First-principles data

Compound; Space group; System; Method; Remark; Zero phonon line (hole capture at charge -1) [eV]; Relaxation energy (hole capture at charge -1) [eV]; Mean phonon energy (hole capture at charge -1) [meV]; Lower bound on the Huang Rhys factor (hole capture at charge -1); Classical barrier to nonradiative capture (hole capture at charge -1) [eV]; Emission peak if radiative (hole capture at charge -1) [eV]
HfZrO4; P-1; Ti on Hf's site, an ordered alloy; DD-RSH-CAM; this method missed its lab check on levels; 4.12; 1.11; 75; 14.9; 2.04; 3.01